We ran ωB97M-V//r2SCAN+rVV10 on C2H4/α-quartz SiO2(0001) (bare, Si–O–Si-terminated) (associative (non-dissociative) adsorption at 0.70 nm⁻²) (remark: not checked against measurements) and found that its energy of adsorption, negative when adsorption is favorable is -0.20 eV. We ran HSE06 on r2SCAN geometries on a Zn atom (bonded to 4 O at 1.89 to 2.05 Å) (the higher in coupling of 2 such) in a-InGaZnO4 at a low density of 4.75 g/cm³ (sample 5, generated by quenching, no defect introduced) (remark: such values missed their lab check; a learned potential made the glass) and found that its ⁶⁷Zn NMR quadrupolar coupling parameter C_Q is 23.9 MHz. We ran r2SCAN+rVV10//rev-vdW-DF2 on an adlayer of CH on Ru(10-11) (0.93 nm² cell) and found that its average formation energy per adsorbed species at 1.1 per square nanometre, relative to CH4 and H2 in the gas phase is -0.06 eV, its average formation energy per adsorbed species at 4.3 per square nanometre, relative to CH4 and H2 in the gas phase is 0.07 eV, its average formation energy per adsorbed species at 7.6 per square nanometre, relative to CH4 and H2 in the gas phase is 0.34 eV, its average formation energy per adsorbed species at 9.7 per square nanometre, relative to CH4 and H2 in the gas phase is 0.46 eV, its average formation energy per adsorbed species at 11.9 per square nanometre, relative to CH4 and H2 in the gas phase is 0.60 eV and its average formation energy per adsorbed species at 15.1 per square nanometre, relative to CH4 and H2 in the gas phase is 0.86 eV. We ran DFT-HSE06 on the Ge-vacancy pair (Ge_Si–V_N) in β-Si3N4 (3-fold Si-coordinated N site, mean distance 1.73 Å, total magnetic moment 0 μB for q = +1 and 1 μB for q = 0, metastable configuration for q = +1) (remark: such energies were too low in their lab check) and found that its classical (Franck-Condon) emission energy for radiative electron capture at charge +1 is 2.15 eV, its vertical photoionisation energy for electron release from charge state 0 is 4.17 eV, its vertical emission energy for radiative hole capture at charge state 0 is 1.59 eV and its E_opt (vertical), hole photoionization to the valence band from charge +1 is 3.61 eV. When a C atom (bonded to 2 H and 2 C; one of 2 alike) of intact adsorbed BuOH on Mo(110)-(2×1)-O (θ = 1/2, 3-fold hollow sites) (coverage = 0.89/nm2) is calculated with PBEsol ΔSCF on r2SCAN+rVV10 geometries (remark: its lab check passed, but had no case like this; the hole is probably overscreened in this small cell), the BE(C 1s) relative to the Fermi edge with single-line experimental calibration is 285.12 eV. When the band of the twist of CH2 bonded to C and S (mixed with the rock of CH3 bonded to C; wag of CH2 bonded to C and S; one mode per cell) at the reacting site after the step OH* + EtSH → SEt* + H2O on hydroxylated monoclinic HfO2(-111), with 2.3 terminal OH and 2.3 bridging OH per nm² (1.3 nm² cell) is calculated with r2SCAN+rVV10 (remark: not checked against measurements; the product may have lower forms), the out-of-plane IR intensity per cell is 1.0 km/mol. When O interstitial migration in diamond cubic Si (path: the lowest for long-range travel, charge 0) is calculated with DFT-r2SCAN (remark: a doubtful electronic state; a loosely converged saddle; it may have changed its form; this method missed its lab check), the activation energy for migration under hydrostatic strain, volume change -1.5% is 2.430 eV, the activation energy for migration under hydrostatic strain, volume change +1.5% is 2.537 eV, the E_m at -2% biaxial (001) in-plane strain, most favourable orientation is 2.160 eV, the E_m at +2% biaxial (001) in-plane strain, most favourable orientation is 2.502 eV and the lowest migration barrier over all orientations with uniaxial stress along [110] giving +1% strain is 2.544 eV.